Compound	Symmetry	Case	Method	Remark	Result
silicon	-	O interstitial defect neighboring a substitutional N impurity (Oᵢ–N_Si), charge 0, spin 1/2, about C1 symmetry, nucleus: O with 2 Si at 1.62 to 1.64 Å, part of the defect, 3.65 Å from the atom with the most spin	HSE	-	¹⁷O principal hyperfine coupling constant (smallest in magnitude) -1.22 MHz; intermediate-magnitude principal value of the ¹⁷O hyperfine tensor -1.39 MHz; ¹⁷O principal hyperfine coupling constant (largest in magnitude) -3.51 MHz; A_iso^core(¹⁷O) 0.46 MHz
CH₂ adsorbed on Rh(111) with a precoverage of 6.0 CH₃ nm⁻²	-	1.01 nm² of surface per periodic cell	rev-vdW-DF2	this method missed its lab check on clean surfaces; the search may have missed a lower arrangement of the layer	ΔE_f [CH₄(g)/H₂(g) reference] 0.83 eV; adsorption energy difference from the bare surface (positive if weaker) 0.17 eV
α-quartz SiO₂(0001) with a surface concentration of geminal silanols of 9.7 × 10¹⁴ cm⁻²	-	ordered monolayer of the aminosilane C16H37NSi (O-H* + R-SiMe2(NMe2) → O-SiMe2R* + HNMe2, R = dodecyl)	BEEF-vdW on rev-vdW-DF2 geometries	this kind of calculation missed its lab check	packing density with the lowest energy per molecule among 1.95, 2.44 and 3.25 1.95 molecules/nm²
reaction SbOF₃(g) → SbF₃(g) + O(g)	-	-	ωB97M-V//ωB97X-D3(BJ)	not checked against measurements; unsure, as CCSD(T) disagrees	bond strength (BDE, 0 K) 1.77 eV
neutral Co atom interacting with a neutral Tl atom in vacuum	-	lowest electronic state identified	scalar-relativistic r2SCAN	-	energy of the next electron configuration found above the lowest at 1.8 Å separation 0.61 eV; energy of the next electron configuration found above the lowest at 2 Å separation 0.36 eV; energy of the next electron configuration found above the lowest at 2.2 Å separation 0.24 eV; energy of the next electron configuration found above the lowest at 2.4 Å separation 0.17 eV
bare Ru(0001)	-	reaction Ti(NMe2)4 → C8H23N4Ti* + H* (by C-H scission; Ti(NMe2)4 = tetrakis(dimethylamido)titanium) at a full inhibitor layer of butanethiol (bound by BuSH → C4H9S* + ½ H2; 5.7 per nm²), less one molecule per cell,, 1.57 nm² cell, gas at 10 Pa	transition-state theory on rev-vdW-DF2//r2SCAN+rVV10	not checked against measurements; a product has no bond to the surface, and might desorb; an unconfirmed saddle; with estimated vibrations	log10 of the back-reaction rate constant in s⁻¹ at 250 °C 0.0
hydroxylated (-111) surface of monoclinic ZrO₂, with 4.5 bridging OH groups per nm²	-	reaction Mo(CO)6 → Mo(CO)5* + CO, 1.33 nm² slab cell, gas phase at 10 Pa	transition-state theory on r2SCAN+rVV10	this method missed its lab check on sticking probabilities	log10 of the net rate per site in s⁻¹ at 150 °C, for this reaction in the absence of competing ones -5.0; log10 of the net rate per site in s⁻¹ at 250 °C, for this reaction in the absence of competing ones -4.2; log10 of the net rate per site in s⁻¹ at 350 °C, for this reaction in the absence of competing ones -3.6; log10 of the net rate per site in s⁻¹ at 450 °C, for this reaction in the absence of competing ones -3.1
amorphous In-Ga oxide (In:Ga = 3:1)	-	In atom (neighbours O at 2.06, 2.08, 2.08 and 2.17 Å; nearest metal Ga at 3.15 Å; 2.14 Å from the defect) with the most spin in its sphere at an O vacancy (charge +1; the missing O was bonded to 3 In; nearest metals In at 2.1 Å, In at 2.3 Å, In at 2.4 Å, In at 2.8 Å and Ga at 3.7 Å)	r²SCAN	a learned potential made the glass; it may ionize in a larger cell; this form is never the stable one in HSE06	s-channel spin population in the atom's projector augmented-wave sphere 0.040 electrons; n_p↑ − n_p↓ within the atomic PAW sphere 0.031 electrons; d spin density integrated over the atom's PAW sphere 0.011 electrons
ZnS	F-43m	slip by 1/6[11-2] on (111), in the glide set, with 2×10²⁰ free holes per cm³	HSE06 on r2SCAN geometries	not checked against measurements	unstable stacking-fault energy, relaxed only along the normal 735 mJ/m²; GSFE at full slip (normal relaxation only) 5.7 mJ/m²
Al₂SiO₅ (amorphous)	-	one Ar atom	r2SCAN on r2SCAN+rVV10 geometries	not checked against measurements; a learned potential made the glass; in some cells counted from a lower form of the glass	solution energy E_sol at the lowest-energy site (gas-phase reference, negative = bound, median over 5 simulation cells) 0.54 eV
an isolated pair of neutral B and Cu atoms	-	lowest electronic state found, spin-unrestricted	scalar-relativistic r2SCAN	-	difference between the numbers of majority- and minority-spin electrons at 0.8 Å 2; difference between the numbers of majority- and minority-spin electrons at 0.9 Å 2; difference between the numbers of majority- and minority-spin electrons at 1 Å 2; difference between the numbers of majority- and minority-spin electrons at 1.1 Å 2; difference between the numbers of majority- and minority-spin electrons at 1.2 Å 2; difference between the numbers of majority- and minority-spin electrons at 1.3 Å 2
tetragonal (P42/nmc) Hf0.5Zr0.5O2 with Al on 6.25% of the cation sites, compensating vacancies on 1.56% of the O sites and uncompensated vacancies on 1.56% of the O sites	-	stress-free, one quasi-random Hf15Zr15Al2O62 cell	r2SCAN+rVV10	the cell is held, and may deform if free	effective polar phonon frequency ω_eff 167 cm^-1
bare Cu(111)	-	reaction Ru(chd)(CO)3 → RuC8H7O2* + H* + CO* (in which further bonds part too; Ru(chd)(CO)3 = tricarbonyl(1,3-cyclohexadiene)ruthenium), 0.88 nm² cell	rev-vdW-DF2//r2SCAN+rVV10	r2SCAN+rVV10 missed its lab check on barriers	apparent barrier (transition state vs. separated reactants) 0.62 eV
amorphous HfO₂ with 6.7 OH/nm²	-	reaction [C4H9O3P]H* + MoO2Cl2 → [C4H9O3P]MoO2Cl* + HCl at a full inhibitor layer of butylphosphonic acid (bound by BuPO3H2 + OH* → PC4H10O3* + H2O; 3.3 per nm²), 1.19 nm² slab cell, gas phase at 10 Pa	transition-state theory on rev-vdW-DF2//r2SCAN+rVV10	not checked against measurements; an unconfirmed saddle; one patch of a glass that a learned potential made; with estimated vibrations	k_B T² d ln k/dT for the reaction from the adsorbed state at 400 °C 0.77 eV; log10 of the surface reaction rate constant relative to the adsorbed state, k in s⁻¹, T = 400 °C 7.5; log10 of the back-reaction rate constant in s⁻¹ at 400 °C 9.9; log10 of the reactive sticking coefficient at 400 °C -7.1
the aqueous cleavage of the Ge-H bond of GeH3-H by F⁻	-	3 further explicit waters, etchant at 1 mol/L, direct path with no adduct	ωB97M-V/SMD//B3LYP-D4	this method missed its lab check	reactant complex (RC) electronic energy relative to infinitely separated reactants -15.9 kJ mol⁻¹; electronic energy of the transition state relative to the separated reactants (Ge-F forms, Ge-H breaks and H transfer) 128.9 kJ/mol; E_elec(PC) rel. to isolated reactants 13.9 kJ mol⁻¹
neutral H atom interacting with a neutral Sn atom in vacuum	-	lowest-lying state found, measured from the free-atom dissociation limit	scalar-relativistic r2SCAN	not checked against measurements	interaction energy ΔE_int at 0.25 Å 660.8 eV; interaction energy ΔE_int at 0.3 Å 447.8 eV; interaction energy ΔE_int at 0.35 Å 310.1 eV; interaction energy ΔE_int at 0.4 Å 219.1 eV; interaction energy ΔE_int at 0.45 Å 158.1 eV; interaction energy ΔE_int at 0.5 Å 116.6 eV
gas-phase dissociative electron attachment e⁻ + SnMe(OMe)3 → SnMe(OMe)2 + OCH3⁻	-	-	ωB97M-V//ωB97X-D3(BJ)	not checked against measurements	thermochemical reaction threshold ΔE(0 K) 1.80 eV
aluminum	Fm-3m	pair of H atoms occupying interstitial sites, supercell: 108 sites, separation: 1.99 Å, shared host neighbors: 2, Al neighbors of each H: 4	PBEsol on rescaled r2SCAN geometries	not checked against measurements; takes r2SCAN's k-mesh correction, which is too large for this functional	binding energy (positive for attraction) 0.066 eV
product complex of the gas-phase reaction Hf(CH3O)(MeCp)2(CH3) + HOSiH2OSiH2OH → Hf(OSiH2OSiH2OH)(MeCp)2(CH3) + CH3OH	-	singlet; second reactant: a molecular model of a pair of neighbouring silanols; surface modeled: silica	PBE0-D3(BJ)//ωB97X-D3(BJ)	not checked against measurements	ΔH_298 with respect to the isolated reactants -85.7 kJ mol⁻¹
amorphous In-Ga-Zn oxide (In:Ga:Zn = 3:1:1)	-	In atom (bonded to 6 O; 3.22 Å from the defect) at interstitial H (charge +1; as a hydroxyl; nearest metals In at 2.6 Å, In at 2.6 Å, In at 2.8 Å, In at 2.9 Å and In at 3.1 Å)	LAK on r2SCAN geometries	such values missed their lab check, which had only other elements; a learned potential made the glass	C_Q (e²qQ/h) of ¹¹⁵In 250 MHz
fluorine-on-oxygen substitutional defect in In₂O₃ (amorphous)	-	site: O, original coordination: 4 In (2.06, 2.13, 2.21, 2.44 Å)	r²SCAN	a learned potential made the glass; not checked against measurements; one site in one model; in a larger cell the conduction band may take its electrons; the ion has left its site, so it's more like an interstitial near a neutral vacancy; includes a lasting rearrangement of the glass	(+/-) defect level below the bottom of the conduction band -1.57 eV
amorphous Al₂O₃ on an amorphous In₃GaZn₂O₈ substrate	-	O atom (bonded to 3 Al at 1.79 to 1.82 Å; 5.3 Å into the amorphous Al2O3 from the interface) in a stack	HSE06 ΔSCF	atoms' shifts narrowly missed their lab check; one small model of the interface; includes this model's interface dipole	O 1s binding energy shift relative to the average inside the amorphous In₃GaZn₂O₈ 0.95 eV
dissociation of an isolated CoFCl molecule into CoCl and F⁻ upon capture of a free electron	-	-	ωB97M-V//ωB97X-D3(BJ)	not checked against measurements	thermochemical reaction threshold ΔE(0 K) 1.63 eV
V_N near the Si₃N₄/Al₀.₂₅Ga₀.₇₅N interface on the polar faces of Al₀.₂₅Ga₀.₇₅N	-	in Al₀.₂₅Ga₀.₇₅N, 3.3 Å from interface 2 (Al₀.₂₅Ga₀.₇₅N (000-1), N face, against Si₃N₄), 1 Al + 3 Ga neighbours	HISS	one site in one model; a metastable level in HSE06; the same calculation in HSE06 missed its lab check	E_t − E_v (+2/+1), Al₀.₂₅Ga₀.₇₅N 1.25 eV; E_t − E_v (+1/0), Al₀.₂₅Ga₀.₇₅N 3.78 eV; E_t − E_v (0/-1), Al₀.₂₅Ga₀.₇₅N 2.82 eV
Ba₅Ga₅Pb	P-6m2	structure optimized with r2SCAN	r2SCAN + SOC + Boltzmann transport with a constant relaxation time	the same calculation in r2SCAN missed its lab check on Hall coefficients for a constant mean free path; may not be converged	ordinary R_H (B ∥ a, B → 0, 295 K) 8.71 ×10⁻¹⁰ m³/C; ordinary part of the weak-field Hall coefficient at 295 K for H//c (R_H < 0 if electron-like) -10.6 ×10⁻¹⁰ m³/C; ordinary Hall coefficient R_0 in the weak-field limit at 295 K, averaged over directions (negative for electron-like carriers) 2.26 ×10⁻¹⁰ m³/C
melt-quenched amorphous InGaZnO₄ (quench rate 270 K/ps)	-	Ga atom (neighbours O at 1.88, 1.94, 2.02 and 2.05 Å; H at 1.59 Å; nearest metal Ga at 3.02 Å; 1.59 Å from the defect) at an O vacancy holding one H (charge -1; as H on metal; the missing O was bonded to 2 In and 2 Ga; nearest metals Ga at 1.8 Å, Ga at 2.3 Å, In at 2.5 Å, Zn at 3.4 Å and In at 3.5 Å)	HSE06 on r2SCAN geometries	such values missed their lab check; a learned potential made the glass; the structure isn't a minimum in HSE06; it may ionize in a larger cell; metals trap two of the electrons, and in HSE06 such forms are almost never as stable as charge +1; includes a lasting rearrangement of the glass	C_Q (e²qQ/h) of ⁷¹Ga -24.6 MHz; η (EFG) 0.20
a-Si₃N₄ surface bearing 4.3 NH₂ groups and 4.3 NH groups per nm²	-	MoO2Cl2 adsorbed on a full inhibitor layer of phenol (bound by phenol → C6H5O* + H*; 1.7 per nm²), 1.16 nm² slab cell, gas phase at 10 Pa	transition-state theory on optB88-vdW//r2SCAN+rVV10	not checked against measurements; one patch of a glass that a learned potential made; the slab has a lower form; with estimated vibrations	common logarithm of the fraction of sites occupied by the intact molecule at equilibrium at 400 °C, disregarding reactions -2.8
fourth transition state in the aqueous cleavage of the Si-N bond of Si(NHSiH3)2F-NHSiH3 (a cluster model of silicon nitride) by HF with HCl	-	3 further explicit waters, etchant at 1 mol/L, its parts already together, associative path; at this point: H transfer	ωB97M-V/SMD//B3LYP-D4	-	WBI(Si–N_leaving) 0.43; IAO net charge q(Si) of the central atom 1.83 e; IAO atomic charge on the departing N atom -0.92 e
Ag3BO3	R32	r2SCAN structure	r²SCAN	the lattice has imaginary phonons at 295 K in one or more functionals	product of bulk resistivity and electron mean free path for current along a, with constant mean free path 129 ×10⁻¹⁶ Ω m²; resistivity–mean free path product for transport along c, constant-λ approximation 115 ×10⁻¹⁶ Ω m²; product of bulk resistivity and electron mean free path ρ_0λ (constant λ, conductivity averaged over directions) 124 ×10⁻¹⁶ Ω m²
gaseous MoCl3I	-	name: trichloroiodomolybdenum	binary-encounter-Bethe (BEB) theory on Hartree-Fock orbitals with an ωB97M-V threshold	not checked against measurements; its ionization threshold is unsure; Hartree-Fock's electronic state may differ from DFT's	total cross section for ionization by electron impact at 70 eV 17.7 Å²; total cross section for ionization by electron impact at 100 eV 16.9 Å²; total cross section for ionization by electron impact at 200 eV 13.0 Å²; total cross section for ionization by electron impact at 500 eV 7.48 Å²; total cross section for ionization by electron impact at 1000 eV 4.49 Å²
an adatom of Al on free-standing monolayer 1T-ZrSe2	-	-	r2SCAN+rVV10 + SOC	such values missed their lab check	(2+/+) defect level above the top of the valence band 0.07 eV; (2+/+) defect level below the bottom of the conduction band 0.62 eV; CTL (+2/+1) w.r.t. vacuum -5.76 eV
aqueous complexation reaction [Sn(H₂O)₅]2+ + C₂H₇NO = [Sn(C₂H₈NO)(OH)(H₂O)₃]2+ + H₂O	-	ligand, in any protonation state: ethanolamine	ωB97M-V/SMD//B3LYP-D4 with no outer waters	this method missed its lab check; the method's mean absolute error on like measurements is 8.1 log units	log10 K_assoc at T = 25 °C 7.3; standard Gibbs free energy of reaction at 25 °C -41.8 kJ mol⁻¹